Calculated properties

When triclinic NaTiSi$_2$O$_6$ (at a temperature of 300 K) is calculated with r2SCAN+U, the cutoff frequency for 50% of the phonon heat transport is 79 cm^-1 and the cutoff frequency for 90% of the phonon heat transport is 301 cm^-1.

When Ca$_3$P$_2$ (tricalcium diphosphide) (#12) (at a temperature of 600 K) is calculated with r2SCAN+rVV10, the cutoff frequency for 50% of the phonon heat transport is 53 cm^-1 and the cutoff frequency for 90% of the phonon heat transport is 168 cm^-1.

We ran r²SCAN on layered perovskite Li$_2$SrTa$_2$O$_7$ (#63) (at a temperature of 300 K) and found that its cutoff frequency for 50% of the phonon heat transport is 76 cm^-1 and its cutoff frequency for 90% of the phonon heat transport is 304 cm^-1.

When FeZr$_3$F$_{15}$ (#167) (at a temperature of 600 K) is calculated with r2SCAN+U, the cutoff frequency for 50% of the phonon heat transport is 68 cm^-1 and the cutoff frequency for 90% of the phonon heat transport is 226 cm^-1.